Simulation summary

r²SCAN run on P replacing Al at the Σ11(113)[1-10] symmetric tilt GB of L1_2-Al3Sc, one Al atom replaced by solute per 1.11 nm² of GB, 1.4 Å from the boundary plane (remark: not checked against measurements) finished: segregation energy from a substitutional site in bulk Al3Sc (negative if bound) = -0.69 eV
GGA-PBEsol run on Cl substituting for Sc at the coincidence interface of Al3Sc(111) with Ru(0001), one solute atom per 0.87 nm², matched at 3:13 surface cells, rotated by 16.1°, Ru strained by 2.7% and 2.7% (remark: not checked against measurements; an idealized interface, with no sites tried inside the Ru) finished: segregation energy from a substitutional site in bulk Al3Sc (negative if bound) (most stable site) = -1.12 eV
r²SCAN run on Si substituting for Sc at the coincidence interface of Al3Sc(111) with Ta-terminated WC-type TaN(0001), Sc replaced by a solute atom 1.4 Å from the interface, coverage one solute per 0.87 nm², 1 and 4 surface cells matched, relative rotation 0°, TaN strained -1.6% and -1.6% (remark: not checked against measurements; an idealized interface, with no sites tried inside the TaN) finished: segregation energy from a substitutional site in bulk Al3Sc (negative if bound) = -1.18 eV
rev-vdW-DF2 run on P substituting for Al at the coincidence interface of Al3Sc(111) with two sheets of graphene, 0.87 nm² per solute atom, 3:16 coincidence of surface unit cells, 30° in-plane rotation, strain in graphene of 1.8% and 1.8% (remark: not checked against measurements; an idealized interface, with no sites tried inside the graphene) finished: segregation energy from a substitutional site in bulk Al3Sc (negative if bound) (most stable site) = -1.05 eV
r²SCAN run on S substituting for Al at the coincidence interface of Al3Sc(111) with Ti(0001), substituting for Al 3.6 Å from the interface plane, one solute atom per 0.87 nm², matched at 1:4 surface cells, rotated by 0°, Ti strained by -1.6% and -1.6% (remark: not checked against measurements; an idealized interface, with no sites tried inside the Ti) finished: segregation energy from a substitutional site in bulk Al3Sc (negative if bound) = -0.20 eV
r²SCAN run on P replacing Al at the coincidence interface of Al3Sc(111) with O-terminated α-quartz SiO2(0001), Al replaced by a solute atom 0.9 Å from the interface, coverage one solute per 0.87 nm², 3 and 4 surface cells matched, relative rotation 30°, SiO2 strained 1.7% and 1.7% (remark: not checked against measurements; an idealized interface, with no sites tried inside the SiO2; the partner has distorted; a lower structure may exist) finished: segregation energy from a substitutional site in bulk Al3Sc (negative if bound) = -1.14 eV
r²SCAN run on Cl substituting for Al at the coincidence interface of Al3Sc(111) with Si-terminated 3C-SiC(111), substitution at the most compressed Al site, coverage one solute per 1.16 nm², 4 and 13 surface cells matched, relative rotation 13.9°, SiC strained 4.1% and 4.1% (remark: not checked against measurements; an idealized interface, with no sites tried inside the SiC) finished: segregation energy from a substitutional site in bulk Al3Sc (negative if bound) = -0.70 eV
r²SCAN run on Cl on the Sc site at the coincidence interface between Al3Sc(111) and Ti-terminated TiN(111), Sc replaced by a solute atom 0.5 Å from the interface, coverage one solute per 0.87 nm², 1 and 4 surface cells matched, relative rotation 0°, TiN strained -3.4% and -3.4% (remark: not checked against measurements; an idealized interface, with no sites tried inside the TiN) finished: segregation energy from a substitutional site in bulk Al3Sc (negative if bound) = -2.08 eV
r²SCAN run on Al substituting for Sc at the metastable form of the coincidence interface of Al3Sc(111) with N-terminated wurtzite AlN(000-1), antisite on the Sc sublattice at 1.1 Å from the interfacial plane, 1.16 nm² per antisite, 4:13 supercell matching, rotation 13.9°, in-plane strain in AlN of 3.2% and 3.2% (remark: not checked against measurements; an idealized interface, with no sites tried inside the AlN; the clean interface may be only metastable) finished: segregation energy from a substitutional site in bulk Al3Sc (negative if bound) = -2.12 eV